Computed values

double perovskite Ca$_{2}$FeO$_{6}$Os by DFT (r2SCAN) (remark: doubtful: the run may have ended in a false, metastable or unconverged electronic or spin state) -> magnetization M 0.79 μ_B/atom